DFT results

r2SCAN+rVV10 run on a-SiO2 (4.1 OH/nm²), band of the O-H stretch of hydrogen-bonded OH bonded to Si (the lower in wavenumber of 2 such; one mode per cell) at the reacting site before the step O-SiHCl2* + H2O → O-SiHCl(OH)* + HCl (earlier: SiHCl3 binds at O-H and loses Cl as HCl), 1.5 nm² cell (remark: such values missed their lab check in r2SCAN+rVV10; one small patch, and a learned potential made the glass; rough for a hydrogen-bonded group) finished: band position with Morse anharmonic correction = 3169 cm⁻¹
r2SCAN+rVV10 run on hydroxylated α-Al2O3(0001) with a bridging OH density of 15.3 nm⁻², band of the O-H stretch of hydrogen-bonded OH bonded to two Al (one mode per cell) at the reacting site before the step O-H* + Hf(OMe)4 → O-Hf(OMe)3* + MeOH, 1.4 nm² cell (remark: such values missed their lab check in r2SCAN+rVV10; rough for a hydrogen-bonded group) finished: band position with Morse anharmonic correction = 3375 cm⁻¹
r2SCAN+rVV10 run on NH2/NH-terminated β-Si3N4(0001) (6.0 NH2 nm⁻², 6.0 NH nm⁻²), band of the N-H stretch of weakly hydrogen-bonded NH2 bonded to Hf and Si (one mode per cell) at the reacting site before the step N-HfCl3* + NH3 → N-HfCl2(NH2)* + HCl (earlier: HfCl4 binds at N-H and loses Cl as HCl), 1.5 nm² cell (remark: such values missed their lab check in r2SCAN+rVV10; rough for a hydrogen-bonded group) finished: band position with Morse anharmonic correction = 3144 cm⁻¹
r2SCAN+rVV10 run on AlN(10-10) with 1 ML NH2 atop surface Al and 1 ML H atop surface N (one per site), band of the antisymmetric N-H stretch of weakly hydrogen-bonded NH2 bonded to Al and Hf (one mode per cell) at the reacting site after the step N-H* + Hf(NEtMe)4 → N-Hf(NEtMe)3* + HNEtMe, 0.9 nm² cell (remark: noisy force constants; the product may have lower forms; rough for a hydrogen-bonded group) finished: band position with Morse anharmonic correction = 3269 cm⁻¹